Q: What does r2SCAN+rVV10 shifted to the HSE06 gap give for C10H7N3O (space group P-1)?
A: The refractive index at 589 nm (at 16° from b) is 1.53, the refractive index at 589 nm (at 8° from a) is 1.99 and the refractive index at 589 nm (nearly perpendicular to the ab plane) is 2.47.

Task: estimate the r2SCAN shifted to the HSE06 gap result for PbCu₂(TeO₃)₂Cl₂ (space group P2₁, #4).
Answer: refractive index at 589 nm (along b) 2.10, refractive index at 589 nm (at 14° from c) 2.11 and refractive index at 589 nm (at 21° from a) 2.14